| Crystal | Space group | Case | Method | Result |
|---|---|---|---|---|
| NbBi | I41md | +0.8% biaxial strain in the (001) plane | PBE | total energy per atom referenced to zero strain 1.629 meV per atom; mean biaxial stress (tension positive) 1.504 GPa |
| SiCO4 | C2221, #20 | -3.6% uniaxial strain along [001], other dimensions held | MACE-MPA-0 (machine-learned potential) | total energy per atom referenced to zero strain 4.085 meV per atom; tension-positive uniaxial stress -3.543 GPa |